Simulation summary

| compound | space group | system | theory | remark | ΔP_min, lowest principal value of the transition-state elastic dipole tensor less the orientational average of the ground-state one (P > 0 for expansion) [eV] | intermediate principal component of the activation elastic dipole, saddle point minus orientation-averaged ground state (positive if it expands the crystal) [eV] | largest principal value of the saddle-point elastic dipole tensor relative to the orientationally averaged ground-state dipole tensor (positive for lattice expansion) [eV] |
|---|---|---|---|---|---|---|---|
| GaP | - | zinc hopping between interstitial positions, path: the lowest for long-range travel, charge 0 | r2SCAN | a rival form or path lies close; not checked against measurements | -4.2 | 0.0 | 2.5 |
| cubic Y2O3 | Ia-3 | Zn migration by the vacancy mechanism, path: the lowest for long-range travel, on Y's site, paired with a vacancy of Y, charge -4 | HSE06 | the pair may not be bound; a rival form or path lies close; not checked against measurements | -13.4 | -8.5 | 3.1 |